First-principles data

## monoclinic Mg3Nb2O8 (C2/m, No. 12)
DFT-HSE06 results
theoretical band gap: 5.95 eV

## orthorhombic Dy3GaSe2 (Immm, No. 71)
DFT-HSE06 results
remark: 4f levels left out
theoretical band gap: 0.00 eV

## monoclinic LiCaBr3 (P2_1/m, No. 11)
DFT-HSE06 results
theoretical band gap: 5.97 eV

## BaCdPF (P4/nmm)
HSE06+D3 results
theoretical band gap: 1.85 eV

## monoclinic ZrTa5C5 (C2/m, No. 12)
DFT-r2SCAN results
theoretical band gap: 0.00 eV

## orthorhombic CaTiO3 (Amm2, No. 38)
DFT-HSE06 results
theoretical band gap: 3.59 eV
experiment: CaTiO3 (Pnma): band gap = 3.4 eV (ceramic, approximate)

## orthorhombic Sr2OCl2 (Ibam, No. 72)
evGW0 results
theoretical band gap: 6.08 eV

## monoclinic Ca2PdAl3 (Cm, No. 8)
DFT-r2SCAN results
theoretical band gap: 0.00 eV

## monoclinic Tl2CdTe2 (P2_1/c, No. 14)
DFT-HSE06 results
theoretical band gap: 1.42 eV

## orthorhombic ZrIrAs (Pnma, No. 62)
DFT-HSE06 results
theoretical band gap: 0.00 eV

## Mn3Ga2Al2 (I4/mmm)
DFT-r2SCAN results
theoretical band gap: 0.00 eV

## tetragonal Ce5Ga2Ge (I4/mcm, No. 140)
DFT-r2SCAN results
theoretical band gap: 0.00 eV